DFT results

compound	space group	system	theory	remark	strain energy [meV atom⁻¹]	average in-plane stress (tensile positive) [GPa]
ordered Sn0.5Ge3.5C	#119	+2% biaxial strain in the (100) plane, other dimensions held	DFT-HSE06	doubtful: the cells may differ in a second way, such as a distortion that only some of them made, so their differences needn't come from the stated change	8.777	3.763